DFT results

| formula | space group | system | method | remark | result |
|---|---|---|---|---|---|
| GaScN<sub>2</sub> | No. 156 | - | PBEsol | - | hole mass (harmonic mean over directions) 0.651 m_e |
| bismuth selenochloride (BiSeCl) | No. 62 | under +1.12% shear between [010] and [001] | PBE | - | hole mass (harmonic mean over directions) 1.024 m_e |
| CdZn<sub>4</sub>S<sub>4</sub>Se | No. 160 | - | PBEsol | - | hole mass (harmonic mean over directions) 0.346 m_e |
| Al<sub>2</sub>GaBAs<sub>4</sub> | No. 111 | - | LDA | - | hole mass (harmonic mean over directions) 0.185 m_e |
| KBiTi<sub>2</sub>O<sub>6</sub> | No. 25 | - | LDA | doubtful | hole mass (harmonic mean over directions) 1.469 m_e |
| KNbO3 | Pm-3m | - | PBE | doubtful | hole mass (harmonic mean over directions) 1.522 m_e |
| Sn2AsBr | Pmn21, #31 | +2% (010) biaxial strain | LDA | - | hole mass (harmonic mean over directions) 0.372 m_e |
| Li<sub>3</sub>Ag<sub>3</sub>I<sub>5</sub>Br | No. 156 | - | PBEsol | - | hole mass (harmonic mean over directions) 0.686 m_e |
| ScGe<sub>2</sub>SbTe<sub>5</sub> | No. 156 | under biaxial strain of -1% in the (0001) plane | rev-vdW-DF2 | - | hole mass (harmonic mean over directions) 0.128 m_e; energy relative to the unstrained cell 1.593 meV/atom; mean in-plane stress, positive in tension -0.854 GPa |
| Mg<sub>2</sub>TiGeO<sub>6</sub> | No. 146 | - | PBEsol | - | hole mass (harmonic mean over directions) 1.596 m_e |
| Cd3ZnSe4 | P3m1 | - | PBE | - | hole mass (harmonic mean over directions) 0.210 m_e |
| Li<sub>2</sub>Al<sub>2</sub>SiGe<sub>3</sub>O<sub>12</sub> | No. 1 | +0.8% uniaxial strain parallel to [100] | PBE | doubtful | hole mass (harmonic mean over directions) 2.574 m_e |